{"compound": "Ta3AsP2", "space_group": "Imm2", "method": "SevenNet-0 (machine-learned potential)", "bulk elastic modulus [GPa]": 178}
{"compound": "SrNaInHg", "space_group": "P4/mmm", "system": "2 + 2 superlattice", "method": "PET-OMat-S (machine-learned potential)", "bulk elastic modulus [GPa]": 22}
{"compound": "Cu6GaSn", "space_group": "P-6m2", "system": "1 + 1 superlattice", "method": "SevenNet-0 (machine-learned potential)", "bulk elastic modulus [GPa]": 117}
{"compound": "diamond cubic Si", "space_group": "Fd-3m", "method": "DFT-LDA", "bulk elastic modulus [GPa]": 96, "experimental value": "bulk modulus 98 GPa (cubic diamond, 298 K)"}
{"compound": "ordered Ta0.5Nb0.5C", "space_group": "Pmm2", "method": "MACE-MPA-0 (machine-learned potential)", "bulk elastic modulus [GPa]": 316}
{"compound": "ordered Ba0.5Sr0.5O2", "space_group": "Pmmn", "system": "2 + 2 superlattice", "method": "SevenNet-0 (machine-learned potential)", "bulk elastic modulus [GPa]": 68}
{"compound": "PdCd2Zn", "space_group": "Pmm2", "method": "PET-MAD-S 1.6 (machine-learned potential)", "bulk elastic modulus [GPa]": 89}
{"compound": "Ta4GeSi7", "space_group": "Imm2", "method": "SevenNet-l3i5 (machine-learned potential)", "bulk elastic modulus [GPa]": 239}
{"compound": "Mg3Zn3SSe5", "space_group": "Cm", "system": "1 + 1 superlattice", "method": "PET-OMat-S (machine-learned potential)", "bulk elastic modulus [GPa]": 51}
{"compound": "LiSbSe2", "space_group": "Pmmn", "method": "MACE-MPA-0 (machine-learned potential)", "bulk elastic modulus [GPa]": 31}
{"compound": "H2CaCdO2Cl2", "space_group": "P3m1", "system": "1 + 1 superlattice", "method": "SevenNet-0 (machine-learned potential)", "bulk elastic modulus [GPa]": 26}
{"compound": "Ba3SrBiSb", "space_group": "Imm2", "system": "1 + 1 superlattice", "method": "optB88-vdW", "bulk elastic modulus [GPa]": 25}
{"compound": "Pb3CdSe2S2", "space_group": "R3m", "system": "2 + 2 superlattice", "method": "PET-OMat-S (machine-learned potential)", "bulk elastic modulus [GPa]": 51}
{"compound": "V2NbCN2", "space_group": "Amm2", "method": "PET-MAD-S 1.6 (machine-learned potential)", "bulk elastic modulus [GPa]": 245}
{"compound": "ordered Cd0.25Hg0.25Zn0.5S", "space_group": "P3m1", "system": "1 + 1 superlattice", "method": "Stillinger-Weber (force field)", "bulk elastic modulus [GPa]": 83}
{"compound": "Be2YNbSiGe", "space_group": "P3m1", "system": "1 + 1 superlattice", "method": "PET-OMAD-S (machine-learned potential)", "bulk elastic modulus [GPa]": 125}
{"compound": "HfZrN", "space_group": "Cmmm", "system": "1 + 1 superlattice", "method": "SevenNet-l3i5 (machine-learned potential)", "bulk elastic modulus [GPa]": 172}
{"compound": "ordered ZnTe0.25Se0.25S0.5", "space_group": "P-4m2", "system": "1 + 1 superlattice", "method": "PET-OMAD-S+D3(BJ) (machine-learned potential)", "bulk elastic modulus [GPa]": 70}
{"compound": "TaVC", "space_group": "P3m1", "method": "SevenNet-0 (machine-learned potential)", "bulk elastic modulus [GPa]": 200}
{"compound": "B2 LiMg", "space_group": "Pm-3m", "method": "vdW-DF", "bulk elastic modulus [GPa]": 25}
{"compound": "PbSnSTe", "space_group": "P4/mmm", "method": "PET-MAD-S 1.6 (machine-learned potential)", "bulk elastic modulus [GPa]": 46}
{"compound": "HfZrCoP", "space_group": "Pm", "system": "1 + 1 superlattice", "method": "MACE-MPA-0 (machine-learned potential)", "bulk elastic modulus [GPa]": 139}
{"compound": "Zn3Cd3S2Se2Te2", "space_group": "Pm", "system": "1 + 1 superlattice", "method": "PET-OMat-S (machine-learned potential)", "bulk elastic modulus [GPa]": 48}
{"compound": "AlInGaP2As", "space_group": "Pmm2", "system": "1 + 1 superlattice", "method": "PET-MAD-S 1.6 (machine-learned potential)", "bulk elastic modulus [GPa]": 69}
{"compound": "aluminium arsenide", "method": "r2SCAN meta-GGA", "bulk elastic modulus [GPa]": 77, "experimental value": "bulk modulus 77 GPa (zincblende)"}
{"compound": "AgCuNiIn", "space_group": "P4/mmm", "system": "1 + 1 superlattice", "method": "GGA-PBE", "bulk elastic modulus [GPa]": 112}
{"compound": "InGaAl4P2As4", "space_group": "Pmm2", "system": "1 + 1 superlattice", "method": "PET-OMAD-S (machine-learned potential)", "bulk elastic modulus [GPa]": 69}
{"compound": "Cd4TeSSe2", "space_group": "P3m1", "system": "1 + 1 superlattice", "method": "Stillinger-Weber (force field)", "bulk elastic modulus [GPa]": 51}
{"compound": "ordered CuTa0.5Nb0.5O3", "space_group": "R-3", "system": "1 + 1 superlattice", "method": "MACE-MPA-0 (machine-learned potential)", "bulk elastic modulus [GPa]": 199}
{"compound": "Bi2ScFeO6", "space_group": "R3", "system": "1 + 1 superlattice", "method": "SevenNet-l3i5 (machine-learned potential)", "bulk elastic modulus [GPa]": 103}
{"compound": "HfScN2", "space_group": "P4/mmm", "system": "1 + 1 superlattice", "method": "SevenNet-l3i5 (machine-learned potential)", "bulk elastic modulus [GPa]": 238}
{"compound": "Al4SbAsBi2", "space_group": "P-4m2", "system": "1 + 1 superlattice", "method": "MACE-MPA-0 (machine-learned potential)", "bulk elastic modulus [GPa]": 51}